Computed values

HfSnPt2S8 (#1) by r²SCAN+D3(BJ) -> lattice parameter a 3.592 Å, unit cell dimension b 6.105 Å, lattice constant c 11.82 Å
AuSnSbTe3 (#11), Cl(Te) (next to 3 Au, 1 Sb and 2 Sn), 1-in-12 replacement by SCAN+rVV10 -> theoretical widest DOS gap near the Fermi level EF 0.251 eV, theoretical ε(lowest unoccupied) − ε(highest occupied) 0.000 eV
TaWSe2Te2 (#156), neutral V(Ta) (next to 3 Se and 3 Te), 36-atom simulation cell by HISS -> density of states within about 0.4 eV of the Fermi energy 0.260 states/eV per atom
Nb3Zn (#223), neutral V(Nb), Zn-rich case, periodic cell with 32 atoms by DFT-PBEsol -> defect formation energy 2.02 eV
HgIn2PbCl4 (#12), Cd(In), 1-in-6 replacement by DFT-PBEsol -> substitution energy E_sub 0.54 eV
Sr3Pd4Sb4 (#47), neutral Pd(Sb) (10-fold site), 33-atom simulation cell by r²SCAN+SOC -> density of states within about 0.4 eV of the Fermi energy 0.334 states/eV per atom
Sc3TlB (Pm-3m), neutral Sc vacancy, 35-atom cell, from the pure elements by hybrid DFT (HSE06) (remark: doubtful: it includes the strain energy of another functional's geometry) -> defect formation energy 4.20 eV
Pd8Cu2In (C2/m), (001) surface, 11.8 Å film by DFT-PBEsol -> surface energy per unit area 1.97 J/m²
YScInAl (#99), Ga(In), 1-in-8 replacement by DFT-PBEsol -> density of states within about 0.4 eV of the Fermi energy 0.595 states/eV per atom
TiGa2F8 (C2/m), (010) surface, 3.4 Å film by PET-MAD-S 1.6 (machine-learned potential) -> surface energy per unit area 0.84 J/m²
Hf4SSe3Te4 (#6), neutral Se(Te) (site 2 of 4), 24-atom cell, chemical potentials of the pure elements by DFT (LDA) (remark: doubtful: it includes the strain energy of another functional's geometry) -> defect formation energy -0.75 eV
Zr2AlN (R-3m), (11-20) surface, 6.4 Å film by optB88-vdW (remark: doubtful: it includes the strain energy of another functional's geometry) -> surface energy per unit area 2.05 J/m²
(10-10)-oriented Zr6PdSe2 surface (#189), 19.3 Å thick by hybrid DFT (HSE06) (remark: doubtful: it includes the strain energy of another functional's geometry) -> surface energy per unit area 1.32 J/m²
(001)-oriented NiTi2O5 surface (#63), 14.8 Å thick by DFT (r2SCAN) -> surface energy per unit area 1.40 J/m²
W2Co3Cu3 (#155) by SevenNet-0 (machine-learned potential) -> average volume per atom 12.5 Å³/atom
YCo2Si2 (I4/mmm) by MACE-MPA-0 (machine-learned potential) -> average volume per atom 14.8 Å³/atom
CsRbIrClBr5 (#44) by DFT-PBEsol -> density of states within about 0.4 eV of the Fermi energy 0.647 states/eV per atom, spin polarization near EF -31.47 %, largest on-site spin moment 0.485 μB, E_mix (ref. Cs2IrClBr5 and Rb2IrClBr5, both I4mm) 1.453 meV/atom
Ba2SbSnP (#11) by N12-SX -> theoretical minimum direct band gap 0.865 eV
ZrNb3Al2C2 (P3m1), (11-20) surface, 7.8 Å film by DFT (r2SCAN) -> mean nearest-neighbour distance 2.284 Å, height difference between the highest and lowest nuclei in the film 6.625 Å, shortest nearest-neighbor distance 2.044 Å
Pt5Ag (P4/mmm) by DFT (r2SCAN) -> average volume per atom 15.6 Å³/atom
(100)-oriented Pd4AuSn surface (#12), 16.7 Å thick by rev-vdW-DF2 -> density of states within about 0.2 eV of the Fermi energy 0.492 states/eV per atom
alpha-tantalum metal by MS0 -> density of states within about 0.4 eV of the Fermi energy 1.308 states/eV per atom
Mo3RuCo2Si3 (#156), Ni(Si) (next to 3 Co, 3 Mo, 1 Ru and 3 Si), 1-in-12 replacement by hybrid DFT (HSE06) (remark: doubtful: the cells may differ in a second way, such as a distortion that only some of them made, so their differences needn't come from the stated change) -> substitution energy E_sub 2.28 eV
PdAuSn4 (#123), In(Sn), 1-in-16 replacement by hybrid DFT (HSE06) (remark: doubtful: it includes the strain energy of another functional's geometry) -> substitution energy E_sub -0.34 eV